Compound	System	Functional	Remark	Result
wurtzite AlN with Mg on 16.7% of the cation sites and Hf on 16.7% of the cation sites	(0001) film at 0% biaxial strain, one quasi-random Al32Mg8Hf8N48 cell, uniform polarization reversal through the layered hexagonal structure	r2SCAN+rVV10	not checked against measurements	polarization switching barrier 254.7 meV per formula unit; energy of the switched state relative to the initial state, with the dopant sites unchanged -6.2 meV per formula unit; Ps along c (ΔP/2) 116.4 μC cm⁻²
Mo(CO)6 adsorbed on fluorinated rutile TiO2(110) with 5.2 terminal and 5.2 bridging F per nm²	intact molecule, surface coverage 0.87 nm^-2	r2SCAN+rVV10	the gap nearly closes, so it's sensitive to the cell and method; the surface is metastable, as it has a lower form	d_min(C_ads···F_surf), nonbonded 2.90 Å; largest Δd(Mo-C) on adsorption 0.010 Å
Si3N4(0001) (β phase, NH2: 6.0 nm⁻², NH: 6.0 nm⁻²)	N atom (in Cl5H5HfN3Si2; bonded to H, Si and Hf) of the adsorbed product of the step Hf-N-H* + Si2Cl6 → Hf-N-Si(SiCl3)Cl2* + HCl (earlier: HfCl4 binds at N-H and loses Cl as HCl, then NH3 replaces the grafted group's Cl with NH2, releasing HCl (three times); SiCl3 = trichlorosilyl), surface coverage 0.67 nm⁻²	r2SCAN on r2SCAN+rVV10 geometries	the product may have lower forms	atoms-in-molecules (AIM) charge on N in the ground state -1.74 e; QTAIM charge of N in the presence of the core hole, including the hole's charge -1.44 e; extra electrons in the adsorbate's Bader volumes with the core hole relative to the ground state (overestimate of charge transfer) 0.19
SiH3CH3_ad on the CoSi(100) facet terminated by both Co and Si and already bearing PF3 at a surface density of 4.3 nm⁻²	1.17 nm² surface supercell	rev-vdW-DF2	-	total net Bader charge summed over the adsorbate atoms 0.10 e; work function shift upon adsorption -0.27 eV; highest unscaled harmonic adsorbate frequency ω_max 3055 cm-1